DFT results

hexagonal perovskite RbCoCl₃ (11-20) [P6₃/mmc], 10.4 Å slab; GGA-PBEsol; work function: 5.04 eV
PtAg₃ (010) [C2/m], 8.5 Å slab; BEEF-vdW; work function: 4.67 eV
UHg₂ (11-20) [P6/mmm], 12.7 Å slab; TASK (remark: doubtful); work function: 3.30 eV
BaZn₂Si₂ (100) [I4/mmm], 4.4 Å slab; HISS+SOC; work function: 2.89 eV
EuAu2Ge2 [I4/mmm], (100) surface, 6.6 Å film; HISS; work function: 4.22 eV
Nb₃Au₂ (110) [I4/mmm], 4.8 Å slab; HISS; work function: 4.43 eV
TaNiGa [P-62m], (10-10) surface, 21.7 Å film; HSE; work function: 4.33 eV
TiIn (110) [Pmma], 10.2 Å slab; GGA-PBEsol; work function: 3.99 eV
Y4N3 [R-3m], (11-20) surface, 3.5 Å film; HSE; work function: 2.79 eV
NiTa₂Se₆ [C2/m], two-dimensional crystal, thickness of 2 layers; r2SCAN+D3(BJ); work function: 5.23 eV
VCr5 [Cmmm], (010) surface, 6.0 Å film; LDA; work function: 4.56 eV
V₂MoMn (110) [Fm-3m], 6.2 Å slab; PBEsol+SOC; work function: 4.83 eV
ZrTa₂Ir₂Ga₂ (10-11) [R-3m], 11.1 Å slab; LDA; work function: 4.50 eV
TiSn₂TaS₈ [P2/m], two-dimensional crystal, 1-layer; r2SCAN+D3(BJ)-ATM (remark: doubtful); work function: 5.77 eV
Ti5Te4 [I4/m], (101) surface, 13.8 Å film; LDA; work function: 3.81 eV
CdO (001) [Fm-3m], 11.8 Å slab; PBEsol+SOC (remark: doubtful); work function: 4.99 eV
WNi3 [I4/mmm], (100) surface, 5.3 Å film; HISS+SOC; work function: 4.83 eV
TiSnTaS6 [Cm], sheet, 1 layer; HSE06+D3(BJ) (remark: doubtful); work function: 5.60 eV
Ti2Ru3Ni2Al3 [P4mm], (110) surface, 6.4 Å film; r²SCAN; work function: 4.72 eV
Ti₂VGe₂ (101) [P4/mbm], 6.2 Å slab; rev-vdW-DF2; work function: 3.93 eV
ordered Mg₀.₅Zn₀.₅Ag (110) [Fm-3m], 4.5 Å slab; r2SCAN+SOC; work function: 3.99 eV
Sm-type Li (0001), 7.4 Å slab; BLYP; work function: 2.93 eV [measured: Li (phase not stated): work function 2.9 eV (polycrystal, not well substantiated, field emission)]
V5Ru6Zn [Cmmm], (010) surface, 18.9 Å film; SG4; work function: 4.76 eV
HgTl, (110) thin film, with a thickness of about 11 Å; GGA-PBEsol (remark: doubtful); work function: 3.86 eV